Simulation summary

| Formula | Theory | Remark | Segregation energy referenced to the solute's lowest-energy site in bulk Ru (negative values favor segregation) [eV] |
|---|---|---|---|
| W diffusing along the (10-11)[1-210] STGB of hcp Ru | r²SCAN | this method missed its lab check | -0.21 |